First-principles data

1. alpha-cristobalite SiO2 (101) surface carrying 4.9 × 10¹⁴ single silanols/cm², gain peak (mostly the symmetric C-H stretch of CH3 bonded to O) in the infrared difference spectrum (after less before, reacting groups only, field normal to the surface, 20 cm-1 line width) of the step O-H* + Si(nPr)(OMe)3 → O-Si(OMe)3* + C3H8, in-plane cell area of 1.6 nm²: r²SCAN+rVV10 (remark: such values missed their lab check in r2SCAN+rVV10; the product may have lower forms) ω_harm 3017 cm⁻¹